DFT results

With HSE06, we obtain for Ga vacancy near the pseudomorphic Al0.25Ga0.75N/GaN(0001) interface (4.2 Å deep in GaN from interface 2, the N-polar (000-1) face of GaN in contact with Al0.25Ga0.75N, 4-fold N coordinated) (remark: one site in one model; this method missed its lab check) an optical (vertical) defect level for charge -2 → -3, referenced to the valence band edge of GaN of 2.92 eV, a Franck-Condon shift in the final state of the -2 → -3 charge transition of 0.69 eV, an optical (vertical) defect level for charge -3 → -2, referenced to the valence band edge of GaN of 1.70 eV, a Franck-Condon shift in the final state of the -3 → -2 charge transition of 0.54 eV and a ΔQ = (Σ m_i ΔR_i²)^½ between charge states -2 and -3 of 1.8 amu^½ Å.
Calculations on dissociation of H from adsorbed SiHOC(CH3)(CHC(CH3)(O)), leaving SiOC(CH3)(CHC(CH3)(O))* with H* also adsorbed, at Rh(100) with RPBE//rev-vdW-DF2 (remark: not checked against measurements) yield an energy change of the surface reaction, each species adsorbed on its own of -0.64 eV.
Calculations on the Si(As)–Ga(As) center in zinc-blende GaAs (charge +1, spin 1, about Cs symmetry, nucleus: As with 4 Ga at 2.43 to 2.47 Å, 4.03 Å from the atom with the most spin, mean of 2 alike) with r2SCAN on HSE06 geometries (remark: the ground state is unsure; the isotropic part lacks core polarization; in a test radical the isotropic part was over 25% off the all-electron value) yield an A_iso(⁷⁵As) of 17.4 MHz and a ⁷⁵As anisotropic HFCC (A∥ − A_iso)/2 of 9.02 MHz.
Calculations on SiI4 adsorbate on a bare m-HfO2(-111) slab (intact molecule, surface coverage 0.76 nm^-2) with r2SCAN+rVV10 (remark: at best metastable, as a reacted form is lower in r2SCAN+rVV10) yield a Bader charge on the adsorbate (net, positive for electron loss) of 0.07 e and an E_vac(after adsorption) − E_vac(before adsorption) of -0.38 eV.
With HSE06 on r2SCAN geometries, we obtain for an O atom (bonded to 2 In and 1 Ga; 3.13 Å from the defect) at an O vacancy (charge 0; the missing O was bonded to 3 In; nearest metals In at 1.6 Å, In at 2.2 Å, In at 2.6 Å, In at 2.8 Å and Ga at 3.0 Å) in a-InGaO (In:Ga = 3:1) (remark: such values missed their lab check; a learned potential made the glass) a NQCC C_Q for ¹⁷O of 6.49 MHz.
With PBEsol at r2SCAN's lattice, we obtain for the Ta(Hf)–Si(Hf) center in ordered Hf0.5Zr0.5O2 (Pc, #7) (polar o-phase, Hf/Zr on alternating (001) planes, q = -1, defect point group C1) an average distance between the defect Si atom and 3 neighboring O atoms of 1.793 angstrom.
Calculations on an O atom (bonded to 2 In and 2 Ga; 3.66 Å from the defect) at an O vacancy with one H 3.6 Å away (charge -1; as H on metal; the missing O was bonded to 3 In; the metals nearest to the vacant site are Ga at 1.7 Å, In at 1.7 Å, In at 2.3 Å, In at 3.1 Å and In at 3.1 Å) in In-Ga-Zn oxide (amorphous, 3:1:1 metal atomic ratio) with r²SCAN (remark: not checked against measurements; a learned potential made the glass; it may ionize in a larger cell; metals trap two of the electrons, and in HSE06 such forms are almost never as stable as charge +1; without the cell's charged background, about 0.2 eV higher per unit of positive charge; with the core hole its sign may differ) yield an initial-state oxygen 1s core-electron binding energy minus its mean value in the film without defects of 0.08 eV and an initial-state O 1s core-level binding energy shift relative to the same atom in the defect-free structure of -0.26 eV.
With r2SCAN ΔSCF on HSE06 geometries, we obtain for an O atom (bonded to 1 H at 0.99 Å and 2 Si at 1.79 to 1.80 Å; bonded to the added H; at the Si/SiO2 interface at the channel's upper face) at interstitial H (charge +1; 1.0 Å into the amorphous SiO2 from the Si/SiO2 interface at the channel's upper face) in a stack of ZrO2/SiO2 on Si(001) (remark: atoms' shifts narrowly missed their lab check; one small model of the interface) a change in the same atom's O 1s binding energy on introducing the defect of 2.78 eV.
Calculations on the transition state of the gas-phase protolysis TaH3Cp2 + CH3OH → TaH2(CH3O)Cp2 + H2 (reaction path with 2S+1 = 1) with ωB97X-D3(BJ) yield a length of the breaking Ta–H bond of 2.12 angstrom, a Mayer bond order of the scissile tantalum–hydrogen bond of 0.40, a length of the breaking H–O bond of 1.34 angstrom, a Mayer bond order of the scissile hydrogen–oxygen bond of 0.26, a Ta-O distance (forming bond) of 2.30 angstrom and a MBO(Ta···O) for the bond being formed of 0.48.
With RPBE, we obtain for lateral Mg diffusion within the coincidence-lattice interface of Ir(111) on Ti-terminated TiN(111) (lattices matched 16:13 by surface cells, in-plane rotation 13.9°, TiN lattice strained to fit by 0.8% and 0.8%) (remark: the same calculation in r2SCAN missed its lab check; an idealized interface; metastable, as the host can rebuild around the defect) a sum of migration energy along [-101] and any defect formation energy of 3.54 eV, a sum of migration energy along [1-21] and any defect formation energy of 3.54 eV, an activation energy difference relative to bulk diffusion, along the easiest direction of -0.43 eV and an activation energy of the triple product sδD_gb minus that of bulk diffusion (easiest direction) of -0.57 eV.
With DD-PBE0 on HSE06 geometries, we obtain for the Zr(Al)–F(O) center in alpha-Al2O3 (R-3c, #167) (charge -1, spin 1/2, about C1 symmetry, nucleus: Al with 5 O at 1.89 to 2.05 Å, 3.06 Å from the atom with the most spin) an e²qQ/h of ²⁷Al of -10.7 MHz and a Voronoi spin population of the atom of 0.014 electrons.
With HSE06, we obtain for interstitial W in InAl3P4 (P-43m) (an ordered alloy, with the pure elements as reservoirs) (remark: a lower state may be missing; a hybrid suits this metal reservoir poorly; not checked against measurements) a defect formation energy at mid-gap of 4.34 eV, a thermodynamically stable charge state at E_F = E_VBM + E_g/2 of 1 e, a defect formation energy of the +3 charge state for E_F at the valence band edge of 2.15 eV, a defect formation energy of the +2 charge state for E_F at the valence band edge of 2.37 eV, a defect formation energy of the +1 charge state for E_F at the valence band edge of 3.14 eV and a defect formation energy of the 0 charge state for E_F at the valence band edge of 4.47 eV.
With r²SCAN, we obtain for an O atom (bonded to 1 In, 1 Ga and 1 Zn; 2.01 Å from the defect) at an O vacancy (charge +2; the missing O was bonded to 3 In; nearest metals In at 2.2 Å, In at 2.4 Å, In at 2.7 Å, Ga at 2.8 Å and Zn at 3.3 Å) in In-Ga-Zn oxide (amorphous, 2:3:1 metal atomic ratio) (remark: such values missed their lab check; a learned potential made the glass; the sign means little, as η is near 1) a NQCC C_Q for ¹⁷O of 3.51 MHz and a η (EFG) of 0.90.
With ωB97M-V//ωB97X-D3(BJ), we obtain for gaseous BPhCl2 (name: dichloro(phenyl)borane) (remark: not checked against measurements) a vertical ionization energy of 9.50 eV, a first adiabatic ionization energy of 9.22 eV, a vertical electron affinity of 0.45 eV, an AEA of 0.70 eV and an E(neutral) − E(anion) at the anion's equilibrium geometry of 0.83 eV.
Calculations on the H(i)–Al(Zn) center in sphalerite ZnTe (q = 0, C3v) with r²SCAN yield an Al–H bond length at the defect (64-site supercell, single k-point) of 1.607 angstrom and a total magnetic moment (spin contribution) of 0 μB.
Calculations on BP (F-43m) at 3.12% Mg occupancy of the B site (1.3×10²¹ Mg atoms per cm³) (neutral dopants on a regular lattice, r2SCAN cell of the dopant-free crystal, SOC off) with r²SCAN (remark: not checked against measurements; its carriers are neither clearly free nor bound) yield a ΔE_CBM (doped minus undoped, host cores aligned) of 0.086 eV, a CBM spectral weight of 93 % and a Mg character of the CBM of 0.8 %.